Simulation summary

Sc4NiIn3 (P4/mmm) by r2SCAN meta-GGA => net magnetic moment μ 0.00 μB/atom
CsTl2MoCl6 (P21/c) by r2SCAN+U+rVV10 => net magnetic moment μ 0.30 μB/atom
Ba3Th2NpN6 (C2/m, No. 12) by r2SCAN meta-GGA => net magnetic moment μ 0.00 μB/atom
MgNbNi4 (F-43m, No. 216) by r2SCAN meta-GGA => net magnetic moment μ 0.08 μB/atom
KCoUSe3 (Cmcm) by r2SCAN+rVV10 => net magnetic moment μ 0.00 μB/atom
V12CoSi3 (Pmmm, No. 47) by r2SCAN meta-GGA => net magnetic moment μ 0.00 μB/atom
NaCuPO4 (P21/c, No. 14) by r2SCAN meta-GGA => net magnetic moment μ 0.00 μB/atom
Mn3TeO8 (C2/m, No. 12) by r2SCAN+U+rVV10 => net magnetic moment μ 0.00 μB/atom
MgMnSi2O6 (C2/c, No. 15) by r2SCAN+U => net magnetic moment μ 0.00 μB/atom
MnPdAs (P21/m, No. 11) by r2SCAN meta-GGA => net magnetic moment μ 0.00 μB/atom
Y2Fe2Rh3B4 (Fmmm) by r2SCAN meta-GGA => net magnetic moment μ 0.00 μB/atom
Y3Sc3NiTe2 (P-62m) by r2SCAN meta-GGA => net magnetic moment μ 0.14 μB/atom
Mn2Pt3Cu (Pmmm) by r2SCAN meta-GGA => net magnetic moment μ 0.00 μB/atom
Fe3Ir3Si2 (R3m, No. 160) by r2SCAN meta-GGA => net magnetic moment μ 1.32 μB/atom
Sc2Se (Cmcm, No. 63) by r2SCAN meta-GGA => net magnetic moment μ 0.00 μB/atom
LaCo6Si4 (P-6m2, No. 187) by r2SCAN meta-GGA => net magnetic moment μ 0.00 μB/atom
Ce5Zr2O12 (C2/m) by r2SCAN+U => net magnetic moment μ 0.21 μB/atom
Tl3La2USe6 (C2/m) by r2SCAN+rVV10 => net magnetic moment μ 0.00 μB/atom
MnNi2PdPt (P21/m) by r2SCAN meta-GGA => net magnetic moment μ 1.22 μB/atom
NbNiPt6 (Fmmm, No. 69) by r2SCAN meta-GGA => net magnetic moment μ 0.00 μB/atom
Tl2FeSnF6 (Pmmn, No. 59) by r2SCAN+U => net magnetic moment μ 0.00 μB/atom
Sc2Mn3Co (C2/m, No. 12) by r2SCAN meta-GGA => net magnetic moment μ 0.39 μB/atom
Fe5Si3 (Im-3m) by r2SCAN meta-GGA => net magnetic moment μ 0.50 μB/atom [observed: Fe5Si3 (D8_8 (Mn5Si3 type), P63/mcm): saturation moment per atom = 0.606 μB (0 K)]
UMn2Al10 (Cmcm, No. 63) by r2SCAN meta-GGA => net magnetic moment μ 0.00 μB/atom